Simulation summary

We ran CCSD(T)//ωB97X-D3(BJ) on the gas-phase dissociative ionization e⁻ + CuFCl → CuF + Cl⁺ + 2 e⁻ (remark: not checked against measurements) and found that its 0 K thermochemical limit for the reaction is 15.74 eV.
When an O atom (in H2O2; bonded to H and O, and to Ru of the surface) of reacted O3 (split into H2O2 (with H2 from the slab, on Ru) and O (on Ru)) on Ru(0001) with one fcc-bound H atom per top-layer Ru atom (θ = 0.99 nm⁻²) is calculated with PBEsol ΔSCF on r2SCAN+rVV10 geometries (remark: other products may be lower), the BE(O 1s) relative to the Fermi edge with single-line experimental calibration is 532.92 eV.
When an In atom (bonded to 5 O; 3.97 Å from the defect) at an O vacancy (charge 0; the missing O was bonded to 1 In, 1 Ga and 2 Zn; nearest metals Zn at 1.4 Å, Zn at 1.7 Å, In at 2.3 Å, Ga at 2.7 Å and Ga at 3.1 Å) in amorphous phase of InGaZnO₄ (3 K/ps quench) is calculated with r2SCAN (remark: such values missed their lab check, which had only other elements; a learned potential made the glass; includes a lasting rearrangement of the glass), the ¹¹⁵In C_Q is -103 MHz and the η_Q is 0.52.
When the aqueous conversion of [Ta(H3SiO4)(OH)4(H2O)] (distorted octahedral, singlet, ligand bound by 1 O, protonated at O ×3) to [Ta(H3SiO4)(OH)4] (trigonal bipyramidal, singlet, ligand bound by 1 O, protonated at O ×3) (balanced by liquid water; ligand, in any protonation state: silicate) is calculated with PBE0-D3(BJ)/SMD//B3LYP-D4 with no outer waters (remark: not checked against measurements), the standard Gibbs energy difference (products − reactants) at 25 °C is 14.7 kJ mol⁻¹.
When Ba_Ge in zinc-blende GeSi (space group F4̄3m) is calculated with DD-RSH-CAM, the nearest-neighbour Ba–Si distance, charge state 0 is 2.85 Å, the Ba dopant offset from the lattice site at q = 0 is 1.32 Å, the nearest-neighbour Ba–Si distance, charge state -1 is 3.06 Å, the Ba dopant offset from the lattice site at q = -1 is 1.30 Å, the nearest-neighbour Ba–Si distance, charge state -2 is 3.06 Å and the Ba dopant offset from the lattice site at q = -2 is 1.28 Å.
We ran r2SCAN+rVV10 with PBEsol's Born charges and ε∞ on RP Sr₂ZrO₄ ((001) film at -2% biaxial strain, space group Pbca, the ideal Ruddlesden-Popper cell's axes a ≤ b, single domain at 0 K and fixed strain) (remark: not checked against measurements) and found that its lowest principal static dielectric constant is 14.5, its intermediate principal static relative permittivity is 24.1 and its largest principal component of the total (electronic + ionic) static dielectric tensor is 36.0.
We ran HSE06 on r2SCAN+rVV10 geometries on antipolar orthorhombic (Pbca) Hf0.5Zr0.5O2 with Gd on 12.5% of the cation sites, Ce on 6.25% of the cation sites and compensating vacancies on 3.12% of the O sites (stress-free, one quasi-random Hf13Zr13Gd4Ce2O62 cell) (remark: not checked against measurements; the polar phase is strongly distorted; a more distorted form of the stress-free polar phase is lower; the antipolar phase is strongly distorted) and found that its energy above the polar orthorhombic phase (Pca2_1) is -12.5 meV per formula unit.
We ran ωB97M-V//ωB97X-D3(BJ) on the gas-phase unimolecular decomposition of the TeBr(NH₂) cation to Te(NH₂) + Br⁺ (remark: not checked against measurements) and found that its dissociation energy at 0 K is 5.63 eV.